DFT results

## intermetallic Sc4CuGaAl2 in R-3m
r²SCAN results
3d orbital population per Sc atom (occupied states): 1.9
Sc 3d-band center vs. EF (occupied states): -1.80 eV
3d orbital population per Cu atom (occupied states): 9.7
Cu 3d-band center vs. EF (occupied states): -3.08 eV
4s orbital population per Ga atom (occupied states): 1.2
Ga 4s-band center vs. EF (occupied states): -6.75 eV

## Sc3Zr3FeSb2 in P-62m
r²SCAN results
average interband contribution to Im(ε) in the 800–2500 nm range: 36